DFT results

According to r2SCAN+rVV10, trigonal LiSnAsF₆ in P3 has a field gradient Vzz (As) of -26.0 ×10²¹ V/m², a field gradient's asymmetry (As) of 0.00, a quadrupole coupling size (As) of 195 MHz and a highest NQR line (As) of 97.7 MHz.

According to r2SCAN, monoclinic Cs₃K₂UO₆ in C2/m has a field gradient Vzz (K) of 3.78 ×10²¹ V/m², a field gradient's asymmetry (K) of 0.27, a quadrupole coupling size (K) of 5.51 MHz and a highest NQR line (K) of 2.79 MHz.

At the r2SCAN level, orthorhombic NiRu₂Pt in Pmma shows a field gradient Vzz (Ni) of -0.62 ×10²¹ V/m², a field gradient's asymmetry (Ni) of 0.57, a quadrupole coupling size (Ni) of 2.43 MHz and a highest NQR line (Ni) of 1.28 MHz.

According to r2SCAN+rVV10, tetragonal Ba₄BiP₂ in I-42d has a field gradient Vzz (Ba) of -7.21 ×10²¹ V/m², a field gradient's asymmetry (Ba) of 0.73, a quadrupole coupling size (Ba) of 41.1 MHz, a highest NQR line (Ba) of 22.3 MHz, a field gradient Vzz (Bi) of 1.03 ×10²¹ V/m² and a field gradient's asymmetry (Bi) of 0.00.